Hf2V3Pt (space group R-3m), uniaxial strain ∥ [0001]: +1.5%
functional: r2SCAN+D3(BJ)
V/N: 16 Å^3/atom

Zn3PCl3 (space group Pm)
functional: BEEF-vdW
V/N: 25 Å^3/atom